At the HSE06 on r2SCAN geometries level, a Zn atom (with a share of the trapped electrons; neighbours O at 1.91, 1.97 and 2.32 Å; nearest metal Zn at 2.48 Å; 4.25 Å from the defect) at interstitial H (charge -1; as a hydroxyl; nearest metals Zn at 2.4 Å, Zn at 2.5 Å, In at 2.6 Å, Zn at 2.7 Å and In at 2.9 Å) in a-In-Zn-O (cation ratio In:Zn = 1:5) (remark: such values missed their lab check; a learned potential made the glass; it may ionize in a larger cell; metals trap two of the electrons, and in HSE06 such forms are almost never as stable as charge +1) shows a ⁶⁷Zn quadrupolar coupling constant C_Q of 33.7 MHz and an EFG asymmetry parameter η of 0.43.
According to HSE06 ΔSCF, the mean line of the regular O atoms inside the amorphous SiO2 in a stack of nitrided Si(001)/SiO₂ stack (remark: one small model of the interface) has an O 1s core-electron binding energy (CEBE) from the Si VBM, anchored to one measured line of 532.20 eV.
According to binary-encounter-Bethe (BEB) theory on Hartree-Fock orbitals with an ωB97M-V threshold, gaseous Mn(CO)4 (name: tetracarbonylmanganese) (remark: not checked against measurements; its ionization threshold is unsure; Hartree-Fock's electronic state may differ from DFT's; a ground state's spin is unsure) has a peak value of the total electron ionisation cross-section Q_ion of 13.0 Å² and a position of the maximum in the electron ionisation cross-section of 98 eV.
According to PBEsol, randomly placed P atoms on Mo sites in Mo in Im-3m (3.0 per 100 lattice sites) has a root mean square deviation (RMSD) of atomic positions from the lattice sites of 0.02 Å and a largest principal strain against the perfect crystal at equal volume (in any cell, uncertain by up to 2 points) of 0.1 %.
According to r2SCAN+rVV10, the reaction [C2H3O2]* + Hf(NMe2)4 → NMe2* + [C2H3O2]Hf(NMe2)3* (Hf(NMe2)4 = tetrakis(dimethylamido)hafnium) at a full inhibitor layer of acetic acid (bound by AcOH + OH* → C2H3O2* + H2O; 5.6 per nm²) on Cu₂O(100) model of the Cu native oxide, with 5.6 bridging OH sites per nm² (lateral cell area: 1.43 nm²) (remark: an unconfirmed saddle) has a reacting Hf–O bond distance at the saddle point of 3.15 Å, a reacting N–Cu bond distance at the saddle point of 2.51 Å, a reacting Hf–N bond distance at the saddle point of 2.20 Å and a reacting O–Cu bond distance at the saddle point of 1.98 Å.
According to r2SCAN+rVV10, the band of the Si-O stretch of OH bonded to Si (one mode per cell) at the reacting site before the step O-H* + MoO2Cl2 → O-MoO2Cl* + HCl on Si(100)-(2×1), with one OH and one H on each dimer, and every OH on the same side of the row (1.2 nm² cell) has a vibrational frequency in the harmonic approximation of 811 cm^-1 and a harmonic band position after H → D exchange of 820 cm^-1.
At the r2SCAN+rVV10 level, the reaction O-Hf(NEt2)3* → O-Hf(NHEt)(NEt2)2* + CH2=CH2 (alkene elimination; following O-H* + Hf(NEt2)4 → O-Hf(NEt2)3* + HNEt2; the grafted Hf is bonded to one O and one OH of the surface) on α-cristobalite SiO2(101) with 4.9 single silanols per nm² (1.63 nm² cell) (remark: not checked against measurements) shows an Ea from an intermediate of 2.61 eV and a reverse activation energy from an intermediate of 1.39 eV.
At the r2SCAN+rVV10 level, the reaction Sc (adatom) + Ga (top layer) → Sc (top layer) + Ga (adatom) (an adatom's exchange into the top layer) on clean GaN(11-20) (1.14 nm² cell) (remark: not checked against measurements) shows an Ea from an intermediate of 0.18 eV and a reverse reaction barrier of 1.93 eV.